Simulation summary

1. aluminum nitride, scandium at the aluminum position, charge-neutral: PBEsol (partly with r²SCAN force constants) + T-matrix (remark: not checked against measurements) resonant phonon-scattering frequency 5.0 THz
2. amorphous In-Ga-Zn-O (In:Ga:Zn = 3:1:1), O atom (neighbours Zn at 2.02 Å (which has 4 O), In at 2.06 Å (4 O), In at 2.22 Å (6 O), Zn at 2.22 Å (5 O); 2.63 Å from the defect) at an O vacancy holding two H (charge 0; as two H on metals; the missing O was bonded to 1 In and 3 Zn; nearest metals Zn at 1.9 Å, Zn at 2.1 Å, In at 2.1 Å, Zn at 2.8 Å and Zn at 3.3 Å): r²SCAN ΔSCF (remark: not checked against measurements; a learned potential made the glass) core-level O 1s binding-energy shift (relative to its element's mean in the defect-free film) -0.01 eV
3. indium arsenide, nitrogen at the arsenic position, charge-neutral: HSE distance from N to In (the 4 nearest In) 2.28 Å, stretching force constant between N and In (the 4 nearest In) 4.0 eV/Å²
4. a-InGaZnO4 model prepared by cooling at 3 K/ps, O atom (bonded to 3 In and 1 Ga; 3.50 Å from the defect) at interstitial H (charge -1; as a hydroxyl; nearest metals Ga at 2.5 Å, Zn at 2.5 Å, In at 2.6 Å, In at 2.6 Å and Zn at 3.3 Å): HSE06 on r²SCAN geometries (remark: such values missed their lab check; a learned potential made the glass; it may ionize in a larger cell; metals trap two of the electrons, and in HSE06 such forms are almost never as stable as charge +1) quadrupole coupling C_Q of ¹⁷O -2.95 MHz